{"compound": "ScRh2Pb", "space_group": "Fm-3m", "method": "PBEsol", "volume [Å³ per atom]": 16.8}
{"compound": "Mg2P2Se6", "space_group": "R-3", "method": "HSE06", "calculated band gap [eV]": 3.01}
{"compound": "ThReCN2", "space_group": "P4/mmm", "method": "r2SCAN+rVV10", "formation energy [eV per atom]": -0.59}
{"compound": "CsLuF4", "space_group": "Cmcm", "method": "r2SCAN, of the electrons alone, at long wavelengths", "refractive index": 1.440, "birefringence": 0.008}